{"formula": "monoclinic HfO2", "sg": "#14", "case": "complex of a F interstitial defect and a H interstitial defect (F_i–H_i), charge -1, spin 1/2, about C1 symmetry, nucleus: Hf with 7 O at 2.05 to 2.22 Å, 3.39 Å from the atom with the most spin", "xc": "r2SCAN on HSE06 geometries", "remark": "hardly checked against measurements for such a metal; this charge is never the stable one; the orbital term is left out, and may be large; the isotropic part lacks core polarization", "isotropic hyperfine coupling constant of ¹⁷⁷Hf [MHz]": 13.3, "¹⁷⁷Hf dipolar HFC A_dip (A∥ = A_iso + 2A_dip) [MHz]": -0.79}